First-principles data

Crystal  Space group  System  Method  Remark  Result  experiment
ZrGeTe4  Cmc21  scheme: MBD-FI, parts: layers  HSE06+MBD-FI (on r2SCAN+rVV10's structures)  -  interlayer binding energy (HSE06+MBD-FI) 22.0 meV Å⁻²  -
K3AuI6  P21/c  -  r2SCAN+rVV10  -  net spin moment 0.00 Bohr magnetons per atom  -
Pr2MnN3  Immm  -  r2SCAN+rVV10  4f moments left out  maximum atomic magnetic moment μ_max 2.87 μB; μ_0M 0.00 T; Fermi-level spin polarization magnitude 0.00 %; E(lowest non-FM order) − E(FM) -177 meV per magnetic atom  -
BaCu3S3  Pm-3n  -  HSE06  -  D_calc 5.13 g/cm3; formation energy with respect to competing phases 31 meV atom⁻¹  -
IrSbSe4  C2/m  -  r2SCAN+rVV10  -  net spin moment 0.00 Bohr magnetons per atom  -
Pd4PbGeAs2  Imm2  -  r2SCAN+rVV10  -  D_calc 9.89 g/cm3; formation energy with respect to competing phases 54 meV atom⁻¹; E_coh 4.25 eV atom⁻¹; total DOS at the Fermi energy 0.37 per eV per atom  -
YMoO3(100) surface  Pnma  -  band alignment (HSE06, as a correction to r2SCAN)  about 0.5 eV more on a face of like energy  E_CBM − E_CBM(InP) at the HSE06 level 2.71 eV  -
MnRh6Zn5  Cmmm  -  r2SCAN  -  G 84 GPa; elastic modulus 221 GPa  -
CaRh6As4  P-6m2  -  r2SCAN  -  bulk modulus B 186 GPa  -
MgZnTeSe  R3m  (10-14) surface  r2SCAN  -  E_surf 0.58 J m⁻²  -
GaAl7O12  R-3  Fe(i)  r2SCAN, against HSE06's band edges  -  position of the defect's donor level below E_CBM 1.05 eV; acceptor ionization energy ΔE_A from the valence band edge 6.35 eV; energy separation between the deepest defect level and the nearest band edge 2.57 eV  -
MgV2O6  P-1  -  r2SCAN  -  formation energy per atom -2.66 eV atom⁻¹  MgV2O6 (C2/m): formation enthalpy -2208.3 kJ/mol (298 K)
La3SnO6  R-3  H(i)  r2SCAN, against HSE06's band edges  -  position of the defect's donor level below E_CBM 1.87 eV; energy separation between the deepest defect level and the nearest band edge 1.44 eV; acceptor ionization energy ΔE_A from the valence band edge 1.44 eV; formation energy of H_i⁺ at the VBM -0.92 eV  -
Zn2SnSiN4(100) surface  Pc  -  r2SCAN+rVV10  -  E_surf 2.11 J m⁻²  -
NaBa5Ir4O18  P1  -  r2SCAN  -  volume per atom 14.5 Å³/atom  -
Ba5Bi2O2  Pnma  -  r2SCAN  -  bulk modulus B 35 GPa  -